DFT results

chalcopyrite silver aluminum telluride was studied in HSE06, where its calculated bandgap energy equals 2.07 eV. Measurements on it find a band gap of 2.35 eV (chalcopyrite).